DFT results

Compound	Theory	Calculated lower sheet's gap [eV]	Calculated upper sheet's gap [eV]
WS2 on HfNCl	HSE06 with r²SCAN's spin-orbit shift	3.37	2.04
monolayer Mo₀.₇₅W₀.₂₅S₂ stacked on monolayer SnSe₂	HSE06 with r²SCAN's spin-orbit shift	1.45	2.06
monolayer Ca(OH)₂ stacked on monolayer PbI₂	HSE06 with r²SCAN's spin-orbit shift	2.54	5.13
monolayer antimonene stacked on monolayer WSTe	HSE06 with r²SCAN's spin-orbit shift	1.65	1.47